Zn2GeSiN4 in I-42m
functional: AM05
volume per atom: 11 A^3/atom

tetragonal Sn$_9$Si in I$\bar{4}$
functional: optB86b-vdW
volume per atom: 34 A^3/atom

orthorhombic Al$_5$NP$_3$As in Imm2
functional: r²SCAN
volume per atom: 18 A^3/atom

monoclinic Zn$_2$Si$_2$PSb$_3$ in C2
functional: HSE06
volume per atom: 25 A^3/atom

tetragonal NaAlS$_2$ in I$\bar{4}$2d
functional: PET-OMAD-S (machine-learned potential)
volume per atom: 22 A^3/atom

monoclinic PNO$_2$F$_6$ in C2/m
functional: rVV10
remark: doubtful
volume per atom: 12 A^3/atom

orthorhombic Mg$_3$TaN$_3$ in Cmcm, under biaxial strain of +1% in the (100) plane
functional: MACE-MPA-0 (machine-learned potential)
volume per atom: 13 A^3/atom

ScPt2Zn in I4/mmm, -2.25% uniaxial strain along [100]
functional: SCAN+rVV10
volume per atom: 15 A^3/atom